Computed values

Calculations on Cu2TlAlSe4 [I-42m] with B3LYP yield a calculated widest DOS gap near the Fermi level E_F of 0.737 eV and a calculated E_LUMO − E_HOMO of 0.666 eV.